{"compound": "amorphous In-Ga-Zn oxide (In:Ga:Zn = 5:1:6)", "system": "interstitial H (charge 0; as H on metal; nearest metals Zn at 1.7 Å, In at 2.3 Å, In at 2.5 Å, In at 3.1 Å and Zn at 3.2 Å)", "method": "HSE06 on r2SCAN geometries", "remark": "not checked against measurements; a learned potential made the glass; the structure isn't a minimum in HSE06; this form is never the stable one in HSE06", "standard deviation of the whole ESR pattern from In, Ga and H hyperfine splittings [mT]": 27.1, "standard deviation of the whole ESR pattern from In, Ga and H hyperfine splittings (without the nucleus that adds most) [mT]": 18.6, "participation ratio of the spin (as a share of a cell of about 160 atoms)": 0.043}
{"compound": "amorphous Ga-Zn oxide (Ga:Zn = 1:5)", "system": "O vacancy (charge +1; the missing O was bonded to 1 Ga and 2 Zn; nearest metals Zn at 1.5 Å, Zn at 1.8 Å, Ga at 2.9 Å, Zn at 3.0 Å and Zn at 3.5 Å)", "method": "r2SCAN", "remark": "not checked against measurements; a learned potential made the glass; it may ionize in a larger cell; this form is never the stable one in HSE06", "standard deviation of the whole ESR pattern from In, Ga and H hyperfine splittings [mT]": 7.9, "standard deviation of the whole ESR pattern from In, Ga and H hyperfine splittings (without the nucleus that adds most) [mT]": 3.2, "participation ratio of the spin (as a share of a cell of about 150 atoms)": 0.056}
{"compound": "amorphous phase of In-Ga-Zn-O with 1:2:1 cation stoichiometry", "system": "O vacancy holding two H (charge +1; as H2; the missing O was bonded to 1 In, 1 Ga and 1 Zn; nearest metals Ga at 2.0 Å, Zn at 2.0 Å, In at 2.9 Å, Ga at 3.1 Å and Ga at 3.2 Å)", "method": "HSE06 on r2SCAN geometries", "remark": "not checked against measurements; a learned potential made the glass; this form is never the stable one in HSE06", "standard deviation of the whole ESR pattern from In, Ga and H hyperfine splittings [mT]": 85.0, "standard deviation of the whole ESR pattern from In, Ga and H hyperfine splittings (without the nucleus that adds most) [mT]": 11.7, "participation ratio of the spin (as a share of a cell of about 170 atoms)": 0.028}
{"compound": "a-InGaZnO4 at a low density of 4.75 g/cm³", "system": "O vacancy (charge +1; the missing O was bonded to 1 In, 1 Ga and 1 Zn; nearest metals Zn at 1.9 Å, In at 2.1 Å, Ga at 2.1 Å, Ga at 3.1 Å and Zn at 3.7 Å)", "method": "HSE06 on r2SCAN geometries", "remark": "not checked against measurements; a learned potential made the glass; this form is never the stable one in HSE06", "standard deviation of the whole ESR pattern from In, Ga and H hyperfine splittings [mT]": 512.3, "standard deviation of the whole ESR pattern from In, Ga and H hyperfine splittings (without the nucleus that adds most) [mT]": 5.7, "participation ratio of the spin (as a share of a cell of about 170 atoms)": 0.029}
{"compound": "amorphous Ga-Zn oxide (Ga:Zn = 5:1)", "system": "interstitial H (charge 0; as H on metal; nearest metals Zn at 1.8 Å, Zn at 2.3 Å, Ga at 2.5 Å, Ga at 2.9 Å and Ga at 3.1 Å)", "method": "LAK on r2SCAN geometries", "remark": "not checked against measurements; a learned potential made the glass; this form is never the stable one in HSE06", "standard deviation of the whole ESR pattern from In, Ga and H hyperfine splittings [mT]": 21.1, "standard deviation of the whole ESR pattern from In, Ga and H hyperfine splittings (without the nucleus that adds most) [mT]": 2.4, "participation ratio of the spin (as a share of a cell of about 170 atoms)": 0.024}
{"compound": "amorphous In-Ga-Zn oxide (In:Ga:Zn = 1:1:4)", "system": "O vacancy (charge +1; the missing O was bonded to 2 Ga and 2 Zn; nearest metals Ga at 1.8 Å, Ga at 1.9 Å, Zn at 2.5 Å, Zn at 2.7 Å and Zn at 3.3 Å)", "method": "HSE06 on r2SCAN geometries", "remark": "not checked against measurements; a learned potential made the glass; it may ionize in a larger cell; this form is never the stable one in HSE06", "standard deviation of the whole ESR pattern from In, Ga and H hyperfine splittings [mT]": 91.9, "standard deviation of the whole ESR pattern from In, Ga and H hyperfine splittings (without the nucleus that adds most) [mT]": 38.9, "participation ratio of the spin (as a share of a cell of about 160 atoms)": 0.043}
{"compound": "gallium zinc oxide (amorphous, 1 Ga per 2 Zn)", "system": "O vacancy holding one H (charge 0; as H on metal; the missing O was bonded to 1 Ga and 2 Zn; nearest metals Ga at 1.8 Å, Zn at 1.9 Å, Zn at 2.1 Å, Zn at 3.0 Å and Ga at 3.4 Å)", "method": "HSE06 on r2SCAN geometries", "remark": "not checked against measurements; a learned potential made the glass; this form is never the stable one in HSE06", "standard deviation of the whole ESR pattern from In, Ga and H hyperfine splittings [mT]": 1.6, "standard deviation of the whole ESR pattern from In, Ga and H hyperfine splittings (without the nucleus that adds most) [mT]": 1.2, "participation ratio of the spin (as a share of a cell of about 160 atoms)": 0.036}
{"compound": "amorphous phase of In-Ga-Zn-O with 1:1:2 cation stoichiometry", "system": "interstitial H (charge 0; as H on metal; nearest metals Zn at 1.7 Å, Zn at 1.7 Å, Ga at 2.7 Å, Zn at 3.1 Å and In at 3.2 Å)", "method": "r2SCAN", "remark": "not checked against measurements; a learned potential made the glass; the structure isn't a minimum in HSE06; this form is never the stable one in HSE06", "standard deviation of the whole ESR pattern from In, Ga and H hyperfine splittings [mT]": 11.7, "standard deviation of the whole ESR pattern from In, Ga and H hyperfine splittings (without the nucleus that adds most) [mT]": 6.1, "participation ratio of the spin (as a share of a cell of about 160 atoms)": 0.055}